anti-Ruddlesden-Popper Ba<sub>4</sub>Sb<sub>2</sub>O | AFQMC on cohesion (with the RPA's size correction) | AFQMC cohesive energy: 4.00 eV per atom | proportion of the cohesion energy arising from correlation effects: 40 %
LiCd2AuS4 [Cmmm] | AFQMC on cohesion (with the RPA's size correction) | AFQMC cohesive energy: 3.01 eV per atom | proportion of the cohesion energy arising from correlation effects: 51 %
Rh2O3(II)-type alumina | AFQMC on cohesion (with the RPA's size correction) | AFQMC cohesive energy: 6.35 eV per atom | proportion of the cohesion energy arising from correlation effects: 30 % [experimental value: Al2O3 (phase not stated): cohesive energy 3076 kJ/mol (298.15 K, enthalpy of atomisation at 298 K)]
Li4CaSeI4 [I4/mmm] | AFQMC on cohesion (with the RPA's size correction) | AFQMC cohesive energy: 3.25 eV per atom | proportion of the cohesion energy arising from correlation effects: 30 %
Cu<sub>2</sub>BeSiTe<sub>4</sub> [I-42m] | AFQMC on cohesion (with the RPA's size correction) | AFQMC cohesive energy: 3.36 eV per atom | proportion of the cohesion energy arising from correlation effects: 51 %
AlSiP [P3m1] | AFQMC on cohesion (with the RPA's size correction) | AFQMC cohesive energy: 4.41 eV per atom | proportion of the cohesion energy arising from correlation effects: 38 %
LiYTeS [R3m] | AFQMC on cohesion (with the RPA's size correction) | AFQMC cohesive energy: 4.67 eV per atom | proportion of the cohesion energy arising from correlation effects: 30 %
wurtzite aluminum phosphide [P6<sub>3</sub>mc] | AFQMC on cohesion (with the RPA's size correction) | AFQMC cohesive energy: 4.31 eV per atom | proportion of the cohesion energy arising from correlation effects: 38 % [experimental value: AlP (F-43m): cohesive energy 4.21 eV per atom (atomisation enthalpy)]